First-principles data

(111) surface of germanium with one H atop every top-layer Ge atom, etch step I(g) → I (on the site's own Ge), with none of the surface's bonds parted (the first reaction of I• near the Ge-Ge back bond of (*Ge)3GeI), 1.25 nm² cell
functional: r²SCAN+rVV10
remark: without the halogen atom's spin-orbit coupling
ZPE correction to E_ads before reaction: 0.01 eV

hydroxylated α-Al₂O₃(0001) with 15.3 bridging OH/nm², reaction O-AlH2(NEtMe2)* + H2O → O-AlH(OH)(NEtMe2)* + H2 (co-reactant's ligand exchange; following O-H* + AlH3(NEtMe2) → O-AlH2(NEtMe2)* + H2; the grafted Al is bonded to one O and one OH of the surface), 1.37 nm² cell
functional: r²SCAN+rVV10
ZPE(adsorbed state before reaction) − ZPE(separated reactants): 0.06 eV